Computed values

formula; case; functional; mean H–Cu distance (defect H to 4 Cu neighbours) [Å]
cuprite red copper oxide; H interstitial defect (Hᵢ), charge 0, D2d symmetry; RPBE at r2SCAN's lattice; 1.835